[PBEsol on rescaled r2SCAN geometries] cubic TiN (space group Fm-3m), S interstitial defect (S_i), lowest-energy site, S kicks out N and occupies its site, S coordinated by 6 Ti and 6 N, host N displaced off-lattice, S referenced to gas-phase S2 (remark: not checked against measurements; the small cell strains the interstitial, raising its energy): dissolution energy neglecting zero-point vibrations = 6.46 eV, solution energy including r2SCAN zero-point energy = 6.51 eV
[r2SCAN+rVV10] amorphous SiO2 of ordinary density, built by bond switching, one CO2 molecule, at one cell's lowest site, centred 2.97 Å from the nearest atom of the undisturbed glass, closest contact C to O 2.98 Å (remark: not checked against measurements; the glass is a bond-switching model): dissolution energy (referenced to the free gas, negative if favorable) = -0.49 eV, zero-point energy correction to the solution energy = 0.02 eV
[PBEsol on rescaled r2SCAN geometries] tetragonal TiAl3 (space group I4/mmm), Cl bound to the Ti vacancy, Cl coordinated by 3 Ti and 9 Al, one Al displaced from its site onto the Ti sublattice, vacancy formation energy included, Cl referenced to Cl2 gas and removed Ti to elemental Ti (remark: not checked against measurements): dissolution energy neglecting zero-point vibrations = 2.57 eV, solution energy including r2SCAN zero-point energy = 2.60 eV
[r2SCAN meta-GGA] orthorhombic NiSi (space group Pnma), substitutional Ga impurity at the Si site (GaSi) (remark: not checked against measurements): defect formation energy of dissolved Ga, chemical potentials fixed by bulk Ga and bulk Si = 0.15 eV
[rev-vdW-DF2 on r2SCAN+rVV10 geometries] porous OSG low-k dielectric (SiCOH) with Si:CH3 = 3:2 (represented by Si27C18O45H54), one Cl2 molecule, lowest-energy solute site in one amorphous cell, centred 3.02 Å from the nearest atom of the solute-free host, minimum solute–host separation r(Cl–O) = 2.69 Å (remark: not checked against measurements; the glass is a bond-switching model; for the intact gas, which may also react with the glass): dissolution energy (referenced to the free gas, negative if favorable) = -0.45 eV